First-principles data

According to r2SCAN meta-GGA, orthorhombic Th₂Fe₂In (space group Cmmm) has an absolute value of the spin moment μS at the Fe site (SOC included) of 2.43 μB.
According to r²SCAN+U, monoclinic Cs₂UI₅Br (space group Cm) has an absolute value of the spin moment μS at the U site (SOC included) of 1.89 μB.
At the r2SCAN meta-GGA level, orthorhombic TlMnTiS₃ (space group Cmcm) shows an absolute value of the spin moment μS at the Mn site (SOC included) of 3.79 μB and an absolute value of the spin moment μS at the Ti site (SOC included) of 0.52 μB.
According to r²SCAN+rVV10, orthorhombic Gd₃BiO₄I₄ (space group Amm2) has an absolute value of the spin moment μS at the Gd site (SOC included) of 6.83 μB.